Simulation summary

When the activated complex in the gas-phase protolytic reaction between WOF4 and CH3SH that yields WO(CH3S)F3 and HF (singlet path) is calculated with ωB97X-D3(BJ), the distance between the H and F atoms of the bond being made is 1.24 Å and the Mayer bond order of the incipient H···F bond is 0.35.
When the activated complex in the gas-phase protolytic reaction between SiF3I and HI that yields SiF2I2 and HF (singlet path) is calculated with ωB97X-D3(BJ), the distance between the H and F atoms of the bond being made is 1.05 Å and the Mayer bond order of the incipient H···F bond is 0.61.
When the reactant complex of the gas-phase protolysis Ru(CH3O)F4 + CH3OH → Ru(CH3O)2F3 + HF (quartet) is calculated with ωB97X-D3(BJ), the r(H–F) for the bond made in the reaction is 2.35 Å and the H-F Mayer bond order (bond formed by the reaction) is 0.00.